First-principles data

| crystal | space group | system | functional | remark | result |
|---|---|---|---|---|---|
| F₂NbTe | Cmcm | - | r2SCAN+rVV10 | - | net magnetization 0.00 Bohr magnetons per atom |
| Al₂CoFeNi₂ | P3̄m1 | - | r²SCAN | - | volumetric mass density 6.79 g/cm³; E_coh 4.75 eV per atom; DOS at EF 0.491 per eV per atom |
| CaNi2 | P6/mmm | (11-22) surface, no spin | r²SCAN | - | specific surface energy 1.29 J/m^2 |
| BFeSe₃ | C2/m | - | r2SCAN+rVV10 | - | formation energy -0.24 eV per atom |
| NiSb₅V₃ | Fmmm | - | r2SCAN+rVV10 | - | maximum magnetic moment on an individual atom 1.97 μB; saturation magnetization 0.00 T; unsigned degree of spin polarisation at EF 0.00 %; energy change from FM to the most stable non-FM ordering -194 meV per magnetic atom |
| Al₃S₆Y | P4/ncc | - | r2SCAN+rVV10 | - | volumetric mass density 2.69 g/cm³; E_hull (compound itself excluded from the hull) 64 meV atom⁻¹; E_coh 4.90 eV per atom |
| N₃PaTi | Pnma | - | r²SCAN | - | formation energy -1.79 eV per atom |
| CeHgO₃Rb | Imm2 | - | r²SCAN | - | volumetric mass density 6.90 g/cm³; E_hull (compound itself excluded from the hull) 55 meV atom⁻¹; E_coh 4.57 eV per atom; DOS at EF 0.36 per eV per atom |
| AlCa₃Sb₄Sc | P2₁ | - | r²SCAN | - | volume 30.0 Å3/atom |
| CaMgTe₂ | R3̄m | - | first-order quasi-harmonic phonons in HSE06 (with r2SCAN's k-mesh correction) | - | absolute ratio of negative- to positive-Grüneisen mode contributions to thermal expansion at room temperature (HSE06) 0.00 % |
| AlCo₂InO₆ | P6₃/mcm | - | r2SCAN+U | - | volume 10.5 Å3/atom |
| O₂V | I4̄m2 | - | r²SCAN | - | net magnetization 0.00 Bohr magnetons per atom |
| NiPd₂Zn(100) | I4/mmm | - | r²SCAN | - | work function 4.55 eV |
| Cl₃Ga(112̄0) | R3̄c | - | r²SCAN | may be polar | specific surface energy 0.16 J/m^2 |
| Au₂Pd | Immm | - | MS2 | - | volume 16.1 Å3/atom |
| AlNO₄ | P2₁ | - | r²SCAN | - | formation energy -1.43 eV per atom |
| PtTaTe₃ | C2/m | - | r2SCAN+rVV10 | - | volumetric mass density 9.82 g/cm³; E_hull (compound itself excluded from the hull) 181 meV atom⁻¹; E_coh 4.68 eV per atom; DOS at EF 0.39 per eV per atom |
| AgGa2As | I4/mcm | - | r2SCAN+rVV10 | - | net magnetization 0.00 Bohr magnetons per atom |
| O₆Os₂Ru | Pnnm | - | r²SCAN | - | G-modulus 109 GPa; tensile modulus 290 GPa |
| GaGe₃Sb | Imma | - | r2SCAN+rVV10 | - | volume 25.1 Å3/atom |
| AuCuNiSe | I4/mmm | - | r2SCAN+rVV10 | - | computed band gap 0.00 eV |
| Cu₃Sb₄Ti₃ | P4/mmm | - | r2SCAN+rVV10 | - | volumetric mass density 7.40 g/cm³; E_hull (compound itself excluded from the hull) 304 meV atom⁻¹; E_coh 3.90 eV per atom; DOS at EF 0.59 per eV per atom |
| Ni2CrO5 | I41/amd | - | r2SCAN+U | - | maximum magnetic moment on an individual atom 1.62 μB; saturation magnetization 0.00 T; energy change from FM to the most stable non-FM ordering -39 meV per magnetic atom |
| Bi₂O₆Ru(110) | P1̄ | - | r²SCAN | perhaps lowered by a distortion | specific surface energy 0.78 J/m^2 |